According to r2SCAN meta-GGA, Ti$_2$RhAuAl$_2$ in P$\bar{6}$m2, #187 has a states at Fermi level with spin-orbit coupling of 0.48 per eV per atom.
At the r2SCAN meta-GGA level, CaNiAl in Pnma, #62 shows a volume of 18.6 Å³ per atom.
According to r2SCAN meta-GGA, Nb$_2$WRh in P4/mmm, #123 has an electrons per atom (filled shells, Nb 4d) of 4.1, a band centre from the Fermi level (filled shells, Nb 4d) of -2.90 eV, an electrons per atom (filled shells, W 5d) of 5.0, a band centre from the Fermi level (filled shells, W 5d) of -2.55 eV, an electrons per atom (filled shells, Rh 4d) of 8.2 and a band centre from the Fermi level (filled shells, Rh 4d) of -3.37 eV.
At the r2SCAN meta-GGA level, CoCrSe$_3$ in Cmc2$_1$, #36 shows a states at the Fermi level per eV per atom of its element (Co 3d) of 0.64, a states at the Fermi level per eV per atom of its element (Cr 3d) of 0.24 and a states at the Fermi level per eV per atom of its element (Se 4p) of 0.30.
At the r2SCAN meta-GGA level, BaIr$_3$Si$_7$ in R$\bar{3}$c, #167 shows a unscreened plasma energy of free electrons of 1.84 eV, a least unscreened plasma energy over polarisations of 1.63 eV, a lowest plasmon of 21.52 eV, a sunlight absorbed by an opaque piece of 55 %, a daylight through a 10 nm film of 27 % and a width of hyperbolic range of 0.00 eV.
At the r2SCAN meta-GGA level, Ca3Ni8In4 in P63mc shows a mean Bader basin volume (Ca) of 14.2 Å³, a mean Bader basin volume (Ni) of 15.6 Å³ and a mean Bader basin volume (In) of 22.4 Å³.
At the r2SCAN meta-GGA level, Sr2Pd3Cu in P63/mmc shows a colour CIELAB (L*) of 77, a colour CIELAB (a*) of 2, a colour CIELAB (b*) of 3 and a colour CIELAB (C*) of 4.
At the r2SCAN meta-GGA level, Cu$_7$Ag in Fmmm, #69 shows a bulk modulus of 153 GPa.
At the HSE06 hybrid DFT level, GaCr5Se8 in F-43m shows a calculated band gap of 0.00 eV.
At the r2SCAN meta-GGA level, Y$_2$CF$_2$ in P$\bar{3}$m1, #164 shows an elastic constant (C11) of 229 GPa, an elastic constant (C12) of 77.3 GPa, an elastic constant (C13) of 82.5 GPa, an elastic constant (C33) of 181 GPa, an elastic constant (C44) of 86.8 GPa and an elastic constant (C14) of 10.3 GPa.
According to r2SCAN meta-GGA, Mg2ScNbO6 in R3 has a bulk over shear modulus of 1.89, a longitudinal sound speed of 8.20 km/s, a transverse sound speed of 4.57 km/s, a mean sound speed of 5.09 km/s, a Debye temperature of 682 K and a minimum lattice thermal conductivity of 2.0 W/(m K).
At the r2SCAN meta-GGA level, YPd$_4$Au$_8$ in I4/mmm, #139 shows an interband ε2 (3 eV) of 12 and an interband ε2 (5 eV) of 5.6.